{"formula": "a Ge dangling bond (backed by three Si) near the interface of SiO2 on relaxed Si0.75Ge0.25(001)", "case": "0.5 Å into the Si0.75Ge0.25 from interface 2, total charge +1, reaction: Ge-H → bare Ge + H in a nearby bond", "xc": "r²SCAN", "remark": "one path at one site in one model; the products have a lower arrangement; the same calculation in HSE06 missed its lab check", "E_FS relative to neutral passivated site + hole at Si0.75Ge0.25 VBM [eV]": 1.93}